Simulation summary

When Cd4SSeTe2 in Pm is calculated with PBE+D3(BJ) (remark: doubtful: it includes the strain energy of another functional's geometry), the ΔE_f is -0.44 eV per atom.